Computed values

r2SCAN+rVV10 predicts that a surface Ir atom (bonded to H and 9 Ir; 0.1 Å above the adsorbate-free surface's top heavy atom) beside adsorbed atomic H on bare Ir(111) slab (0.98 nm⁻² coverage) has a bond length Ir-H of 1.59 Å, a shortest bond length Ir-Ir of 2.72 Å and a longest bond length Ir-Ir of 2.73 Å.